DFT results

crystal	case	theory	remark	infrared band strength per cell for out-of-plane polarisation [km/mol]
α-cristobalite SiO$_2$(101) surface with 4.9 single silanol groups per nm²	band of the C-C stretch of CH bonded to two C and Mg (the lower in wavenumber of 2 such; one mode per cell) at the reacting site after the step O-SiMe3* + MgCp2 → O-Mg(C5H5)* + Si(C5H5)Me3 (earlier: SiMe3(NMe2) binds at O-H and loses NMe2 as HNMe2), supercell cross-section 1.6 nm²	rev-vdW-DF2	not checked against measurements; the product may have lower forms	0.2
Si(100)-(2×1), with one NH2 and one H on each dimer, and every NH2 on the same side of the row	band of the bend of SiH bonded to three Si (8 modes per cell), 1.2 nm² cell	rev-vdW-DF2	not checked against measurements	1.7
β-Si3N4(0001) with 6.0 NH2 and 6.0 NH per nm²	band of the symmetric N-H stretch of weakly hydrogen-bonded NH2 bonded to Hf and Si (the lower in wavenumber of 2 such; one mode per cell) at the reacting site before the step N-HfCl(NH2)2* + NH3 → N-Hf(NH2)3* + HCl (earlier: HfCl4 binds at N-H and loses Cl as HCl, then NH3 replaces the grafted group's Cl with NH2, releasing HCl (twice)), 1.5 nm² cell	r2SCAN+rVV10	not checked against measurements	25